Task: estimate the DFT (r2SCAN) result for CuHf2CS2 (P3m1).
Answer: ΔHf -1.22 eV atom⁻¹

Task: estimate the r2SCAN+U result for orthorhombic CoVO4 (Pnma).
Answer: ΔHf -1.82 eV atom⁻¹

Q: What does hybrid DFT (HSE06) give for tetragonal K2SrSnO4 (I-4)?
A: The ΔHf is -1.86 eV atom⁻¹.

Q: What does DFT (r2SCAN) give for Mn6C3Sb2 (P42/m)?
A: The ΔHf is -0.04 eV atom⁻¹.

Q: What does DFT (r2SCAN) give for monoclinic W3Ni4Pt2 (P2_1/m)?
A: The ΔHf is -0.14 eV atom⁻¹.

Q: What does r2SCAN+D4 give for rhombohedral Li2LaBiTe (R-3m)?
A: The ΔHf is -1.05 eV atom⁻¹.

Task: estimate the DFT (r2SCAN) result for rhombohedral PbZn2GeO6 (R3).
Answer: ΔHf -1.44 eV atom⁻¹

Task: estimate the DFT (r2SCAN) result for rhombohedral Al3VO6 (R3).
Answer: ΔHf -3.10 eV atom⁻¹

Q: What does r2SCAN+rVV10 give for tetragonal ThRu2Si2 (I4/mmm)?
A: The ΔHf is -0.99 eV atom⁻¹.

Task: estimate the DFT (r2SCAN) result for Ge3B7As3N7 (P-3).
Answer: ΔHf -0.97 eV atom⁻¹

Task: estimate the r2SCAN+rVV10 result for monoclinic Tl(OH)F2 (C2).
Answer: ΔHf -1.49 eV atom⁻¹

Q: What does r2SCANh give for cubic Zn7Be24SnTe32 (P-43m)?
A: The ΔHf is -0.47 eV atom⁻¹.

Q: What does DFT (r2SCAN) give for monoclinic MgNb8C6As4 (P2/m)?
A: The ΔHf is -0.57 eV atom⁻¹.

Task: estimate the hybrid DFT (HSE06) result for tetragonal AgCuZnSiSe4 (I-4).
Answer: ΔHf -0.54 eV atom⁻¹

Task: estimate the r2SCAN+rVV10 result for cubic SnSeS (F-43m).
Answer: ΔHf -0.48 eV atom⁻¹

Task: estimate the r2SCAN+rVV10 result for cubic Sr2BiI (Fd-3m).
Answer: ΔHf -1.47 eV atom⁻¹

Q: What does DFT (r2SCAN) give for tetragonal MgVOsIr (P4mm)?
A: The ΔHf is -0.36 eV atom⁻¹.

Q: What does DFT (r2SCAN) give for orthorhombic LiBa2Sr4CuZnSc4O10Te4 (C222)?
A: The ΔHf is -2.75 eV atom⁻¹.

Task: estimate the r2SCAN+rVV10 result for tetragonal KNa2Y3Hg4 (P4/nmm).
Answer: ΔHf -0.39 eV atom⁻¹

Q: What does r2SCAN+rVV10 give for monoclinic NiPdF8 (C2)?
A: The ΔHf is -1.51 eV atom⁻¹.

Task: estimate the r2SCAN+rVV10 result for PbSn9O20 (Cmmm).
Answer: ΔHf -1.86 eV atom⁻¹

Task: estimate the r2SCAN+U result for monoclinic ZnV2O6 (C2/c).
Answer: ΔHf -2.19 eV atom⁻¹

Task: estimate the r2SCAN+rVV10 result for Hg11Cd9Te4S16 (P-4).
Answer: ΔHf -0.44 eV atom⁻¹

Q: What does DFT (r2SCAN) give for orthorhombic Sm2O2(CO3) (Cmcm)?
A: The ΔHf is -3.05 eV atom⁻¹.